First-principles data

Cu2Ni9Nb (P4/mmm) was studied in r²SCAN, where its enthalpy of formation equals -0.05 eV atom⁻¹.
SrBaS2 (P4/mmm) was studied in r2SCAN+rVV10, where its enthalpy of formation equals -2.43 eV atom⁻¹.
Cd2BaO3 (Pmmn) was studied in r²SCAN, where its enthalpy of formation equals -1.77 eV atom⁻¹.
IrFe3Zr2 (R-3m) was studied in r²SCAN, where its enthalpy of formation equals -0.43 eV atom⁻¹.
Within r²SCAN, Ba5Pt2In (Immm) is found to have an enthalpy of formation of -0.61 eV atom⁻¹.
Within r²SCAN, MnFe3P4 (Pm) is found to have an enthalpy of formation of -0.45 eV atom⁻¹.
Within r²SCAN, Rh3YbC (Pm-3m) is found to have an enthalpy of formation of -0.44 eV atom⁻¹.
Within r²SCAN, Ga12PtSc4 (Im-3m) is found to have an enthalpy of formation of -0.58 eV atom⁻¹.
Within r²SCAN, CrRh4 (I4/mmm) is found to have an enthalpy of formation of -0.08 eV atom⁻¹.
Within r²SCAN, NpRbCsF6 (P-31c) is found to have an enthalpy of formation of -3.58 eV atom⁻¹.
Within r²SCAN, AlFeMo (I4mm) is found to have an enthalpy of formation of -0.12 eV atom⁻¹.
In2SrAs (Amm2) was studied in r2SCAN+rVV10, where its enthalpy of formation equals -0.60 eV atom⁻¹.